Task: estimate the DFT (r2SCAN) result for NiAgAu2 (P4/mmm).
Answer: electronic density of states at the Fermi level N(E_F) 0.29 per eV per atom

Q: What does r2SCAN+U give for SmBiNi2O6 (No. 146)?
A: The Ni spin moment magnitude (with SOC, without 4f moments) is 1.68 μ_B.